1. HgIn4P4S in R3m, rhombohedral, (11-20) face, 8.3 Å thick film: HLE17 ionization energy 6.7 eV
2. ZnCdS2 in Pm, monoclinic: SCAN+rVV10 (remark: doubtful: it includes the strain energy of another functional's geometry) formation enthalpy -0.9 eV/atom
3. Ba2RhAuN in P4/mmm: PET-OMat-S (machine-learned potential) volume 26 Å3/atom
4. Na2ScSbSe4 in P2/m: SG4 VRH shear modulus G 26.17 GPa, Hill-averaged Young's modulus 65.17 GPa, Voigt-Reuss-Hill Poisson ratio ν_VRH 0.245, longitudinal wave velocity of the polycrystalline aggregate 4.105 km s⁻¹, S-wave velocity of the polycrystalline material 2.386 km s⁻¹, Debye temperature from elastic wave velocities 273.8 K
5. Zr5In3 in Fmmm, orthorhombic, (110) face, 10.2 Å thick film: HSE computed band gap 0.0 eV
6. y-Y2Si2O7, point defect Ti_Y, site fraction 1/8: HSE ΔE_sub 2.9 eV
7. SrCaPt8B2 in P-31m, trigonal, neutral point defect Pt_B, relative to the pure elements, supercell of 36 atoms: PET-OMAD-S (machine-learned potential) formation energy 3.5 eV
8. CaMnRuGe2 in I-4m2, tetragonal, (100) face, 4.0 Å thick film: HSE net spin moment 0.8 Bohr magnetons per atom
9. Ga6PAs2Sb3 in Cm, neutral Sb interstitial, 36-atom cell, from the pure elements: GGA-PBEsol (remark: doubtful) formation energy 3.0 eV
10. Sn5As4P in I4/mmm, tetragonal, (100) face, 8.0 Å thick film: HSE (remark: doubtful) D(E) averaged from about 0.2 eV below to about 0.2 eV above EF 0.299 states/eV per atom
11. RhSbS3 in P2_1/m, monoclinic: r2SCAN+D3(BJ) volume 20 Å3/atom
12. HfZr5Ga2O2 in Amm2, orthorhombic: GGA-PBEsol D(E) averaged from about 0.4 eV below to about 0.4 eV above EF 0.563 states/eV per atom, enthalpy of mixing ΔH_mix from the Cmcm end members Zr3GaO and Hf3GaO -0.744 meV/atom
13. In5AlP6 in R3, rhombohedral: r²SCAN computed band gap 1.5 eV
14. Ga5PAs2Sb2 in I-4m2: r²SCAN lattice parameter a 4.111 Å, cell length c 29.04 Å
15. Na2SiN2 in C2/m, monoclinic: SevenNet-0 (machine-learned potential) (remark: doubtful) bulk modulus 39 GPa
16. La2Pt4ZnGa3 in P-4m2, tetragonal: r²SCAN D(E) averaged from about 0.4 eV below to about 0.4 eV above EF 0.623 states/eV per atom
17. Zr10Ga3Bi3 in P-62m, hexagonal, neutral point defect Vac_Bi, simulation box of 32 atoms: vdW-DF D(E) averaged from about 0.4 eV below to about 0.4 eV above EF 0.807 states/eV per atom
18. VMnCoSi in F-43m, cubic, (110) face, 4.0 Å thick film: GGA-PBEsol (remark: doubtful) surface energy γ 2.5 J m-2
19. Pd4CuAl3 in P4/mmm, (110) surface, 8.6 Å film: r2SCAN+SOC (remark: doubtful: it includes the strain energy of another functional's geometry) surface energy γ 1.4 J m-2
20. Ni in R-3m, rhombohedral, neutral point defect Vac_Ni (site 1 of 2), simulation box of 27 atoms: HSE (remark: doubtful: the run may have ended in a false, metastable or unconverged electronic or spin state) D(E) averaged from about 0.4 eV below to about 0.4 eV above EF 0.317 states/eV per atom, electron spin polarization in an energy window around EF -31.43 %, net magnetic moment of the simulation cell (spin only) 22.6 Bohr magnetons, largest single-site spin moment (m_max) 1.108 Bohr magnetons
21. Ti2TeSe6 in C2/m, monoclinic: SevenNet-0+D3(BJ) (machine-learned potential) (remark: without LO-TO splitting) highest-frequency Γ mode without LO–TO splitting 275 1/cm
22. RbZnI3 in C2/m, monoclinic, (001) face, 11.7 Å thick film: HSE computed band gap 4.5 eV
23. Ta6Nb2CN3 in P2/m, monoclinic, neutral point defect Vac_Ta (site 2 of 3), simulation box of 24 atoms: r²SCAN D(E) averaged from about 0.4 eV below to about 0.4 eV above EF 0.398 states/eV per atom
24. Li2CaZrAs4 in P4mm, tetragonal: GGA-PBEsol D(E) averaged from about 0.4 eV below to about 0.4 eV above EF 0.260 states/eV per atom